Computed values

| Formula | Space group | Method | Result |
|---|---|---|---|
| GePt₅V | P4/mmm | DFT (r2SCAN) | ωp 3.76 eV; root-mean-square Fermi velocity 5.67 ×10⁵ m/s; bulk resistivity × electron mean free path 21.4 ×10⁻¹⁶ Ω m²; smallest principal plasma frequency 2.75 eV; maximum plasma frequency 4.17 eV; ρ0λ along the best axis 16.8 ×10⁻¹⁶ Ω m² |
| AuBa₂Mg | Amm2 | DFT (r2SCAN) | ωp 2.83 eV; root-mean-square Fermi velocity 3.99 ×10⁵ m/s; bulk resistivity × electron mean free path 25.9 ×10⁻¹⁶ Ω m²; smallest principal plasma frequency 2.26 eV; maximum plasma frequency 3.18 eV; ρ0λ along the best axis 21.3 ×10⁻¹⁶ Ω m² |
| CrAlB4 | Immm | DFT (r2SCAN) | ωp 2.54 eV; root-mean-square Fermi velocity 3.76 ×10⁵ m/s; bulk resistivity × electron mean free path 31.8 ×10⁻¹⁶ Ω m²; smallest principal plasma frequency 1.80 eV; maximum plasma frequency 3.12 eV; ρ0λ along the best axis 23.6 ×10⁻¹⁶ Ω m² |
| TiNbGe | P-62m | DFT (r2SCAN) | ωp 2.02 eV; root-mean-square Fermi velocity 2.19 ×10⁵ m/s; bulk resistivity × electron mean free path 27.8 ×10⁻¹⁶ Ω m²; smallest principal plasma frequency 1.68 eV; maximum plasma frequency 2.17 eV; ρ0λ along the best axis 24.5 ×10⁻¹⁶ Ω m² |
| AgLaMg₄ | P6̄2m | DFT (r2SCAN) | ωp 3.15 eV; root-mean-square Fermi velocity 3.89 ×10⁵ m/s; bulk resistivity × electron mean free path 20.7 ×10⁻¹⁶ Ω m²; smallest principal plasma frequency 2.27 eV; maximum plasma frequency 4.41 eV; ρ0λ along the best axis 10.8 ×10⁻¹⁶ Ω m² |
| Ni₃Te₄Ti | P4̄3m | DFT (r2SCAN) | ωp 2.73 eV; root-mean-square Fermi velocity 2.90 ×10⁵ m/s; bulk resistivity × electron mean free path 21.3 ×10⁻¹⁶ Ω m² |
| Zr3Cr8Al | P1 | DFT (r2SCAN) | ωp 1.02 eV; root-mean-square Fermi velocity 0.95 ×10⁵ m/s; bulk resistivity × electron mean free path 49.1 ×10⁻¹⁶ Ω m²; smallest principal plasma frequency 0.86 eV; maximum plasma frequency 1.18 eV; ρ0λ along the best axis 37.9 ×10⁻¹⁶ Ω m² |
| GaMg₁₄Ni | Amm2 | DFT (r2SCAN) | ωp 4.90 eV; root-mean-square Fermi velocity 7.30 ×10⁵ m/s; bulk resistivity × electron mean free path 16.0 ×10⁻¹⁶ Ω m²; smallest principal plasma frequency 4.82 eV; maximum plasma frequency 4.95 eV; ρ0λ along the best axis 15.6 ×10⁻¹⁶ Ω m² |
| InIr₅Sc₆ | Immm | DFT (r2SCAN) | ωp 2.29 eV; root-mean-square Fermi velocity 4.25 ×10⁵ m/s; bulk resistivity × electron mean free path 44.1 ×10⁻¹⁶ Ω m²; smallest principal plasma frequency 2.10 eV; maximum plasma frequency 2.58 eV; ρ0λ along the best axis 42.0 ×10⁻¹⁶ Ω m² |
| Bi₄Mn₆O₁₉ | I23 | r²SCAN+U | ωp 0.60 eV; root-mean-square Fermi velocity 0.63 ×10⁵ m/s; bulk resistivity × electron mean free path 90.7 ×10⁻¹⁶ Ω m²; degree of transport spin polarisation 100 % |
| Ni₃RhTe₈ | C2/m | r²SCAN+rVV10 | ωp 3.56 eV; root-mean-square Fermi velocity 5.08 ×10⁵ m/s; bulk resistivity × electron mean free path 22.0 ×10⁻¹⁶ Ω m²; smallest principal plasma frequency 3.14 eV; maximum plasma frequency 3.91 eV; ρ0λ along the best axis 19.5 ×10⁻¹⁶ Ω m² |
| CoInMn₂N | P4/mmm | DFT (r2SCAN) | ωp 2.02 eV; root-mean-square Fermi velocity 2.68 ×10⁵ m/s; bulk resistivity × electron mean free path 34.2 ×10⁻¹⁶ Ω m²; smallest principal plasma frequency 1.95 eV; maximum plasma frequency 2.06 eV; ρ0λ along the best axis 33.3 ×10⁻¹⁶ Ω m² |
| Ga₃Ge₂NiY₃ | P6̄2m | DFT (r2SCAN) | ωp 3.37 eV; root-mean-square Fermi velocity 4.37 ×10⁵ m/s; bulk resistivity × electron mean free path 20.6 ×10⁻¹⁶ Ω m²; smallest principal plasma frequency 3.37 eV; maximum plasma frequency 3.39 eV; ρ0λ along the best axis 19.5 ×10⁻¹⁶ Ω m² |
| Hf₄PdZr | P4/mmm | DFT (r2SCAN) | ωp 3.41 eV; root-mean-square Fermi velocity 3.19 ×10⁵ m/s; bulk resistivity × electron mean free path 14.9 ×10⁻¹⁶ Ω m²; smallest principal plasma frequency 2.38 eV; maximum plasma frequency 3.83 eV; ρ0λ along the best axis 12.1 ×10⁻¹⁶ Ω m² |
| Mo₃Ta₄ | C2/m | DFT (r2SCAN) | ωp 6.32 eV; root-mean-square Fermi velocity 6.43 ×10⁵ m/s; bulk resistivity × electron mean free path 8.40 ×10⁻¹⁶ Ω m²; smallest principal plasma frequency 5.09 eV; maximum plasma frequency 7.10 eV; ρ0λ along the best axis 6.66 ×10⁻¹⁶ Ω m² |
| Al₂NbV | I4/mmm | DFT (r2SCAN) | ωp 4.27 eV; root-mean-square Fermi velocity 4.94 ×10⁵ m/s; bulk resistivity × electron mean free path 14.3 ×10⁻¹⁶ Ω m²; smallest principal plasma frequency 3.31 eV; maximum plasma frequency 5.73 eV; ρ0λ along the best axis 8.93 ×10⁻¹⁶ Ω m² |
| Ca₂InZn₂ | Cmmm | DFT (r2SCAN) | ωp 5.37 eV; root-mean-square Fermi velocity 7.60 ×10⁵ m/s; bulk resistivity × electron mean free path 13.7 ×10⁻¹⁶ Ω m²; smallest principal plasma frequency 3.28 eV; maximum plasma frequency 6.40 eV; ρ0λ along the best axis 10.6 ×10⁻¹⁶ Ω m² |
| Hf3ZrPd2 | P4mm | DFT (r2SCAN) | ωp 4.45 eV; root-mean-square Fermi velocity 5.04 ×10⁵ m/s; bulk resistivity × electron mean free path 13.0 ×10⁻¹⁶ Ω m²; smallest principal plasma frequency 3.88 eV; maximum plasma frequency 4.71 eV; ρ0λ along the best axis 11.9 ×10⁻¹⁶ Ω m² |
| Sc₆Se₅Te | C2/m | DFT (r2SCAN) | ωp 3.45 eV; root-mean-square Fermi velocity 4.07 ×10⁵ m/s; bulk resistivity × electron mean free path 18.1 ×10⁻¹⁶ Ω m²; smallest principal plasma frequency 2.66 eV; maximum plasma frequency 3.80 eV; ρ0λ along the best axis 15.2 ×10⁻¹⁶ Ω m² |
| Co₆P₄Ti | P6̄m2 | DFT (r2SCAN) | ωp 1.59 eV; root-mean-square Fermi velocity 1.84 ×10⁵ m/s; bulk resistivity × electron mean free path 39.3 ×10⁻¹⁶ Ω m²; smallest principal plasma frequency 1.43 eV; maximum plasma frequency 1.88 eV; ρ0λ along the best axis 26.6 ×10⁻¹⁶ Ω m² |
| AgAu₅Bi | P4/mmm | DFT (r2SCAN) | ωp 6.60 eV; root-mean-square Fermi velocity 9.46 ×10⁵ m/s; bulk resistivity × electron mean free path 11.7 ×10⁻¹⁶ Ω m²; smallest principal plasma frequency 6.17 eV; maximum plasma frequency 7.39 eV; ρ0λ along the best axis 9.63 ×10⁻¹⁶ Ω m² |
| CaPd₄ | Imma | DFT (r2SCAN) | ωp 4.00 eV; root-mean-square Fermi velocity 3.60 ×10⁵ m/s; bulk resistivity × electron mean free path 13.3 ×10⁻¹⁶ Ω m²; smallest principal plasma frequency 3.34 eV; maximum plasma frequency 4.95 eV; ρ0λ along the best axis 9.26 ×10⁻¹⁶ Ω m² |
| AgLaY | Cmcm | DFT (r2SCAN) | ωp 3.23 eV; root-mean-square Fermi velocity 3.62 ×10⁵ m/s; bulk resistivity × electron mean free path 18.0 ×10⁻¹⁶ Ω m²; smallest principal plasma frequency 2.35 eV; maximum plasma frequency 4.02 eV; ρ0λ along the best axis 11.4 ×10⁻¹⁶ Ω m² |
| η-carbide-type OPt₂Zr₄ | - | DFT (r2SCAN) | ωp 1.47 eV; root-mean-square Fermi velocity 1.35 ×10⁵ m/s; bulk resistivity × electron mean free path 32.8 ×10⁻¹⁶ Ω m² |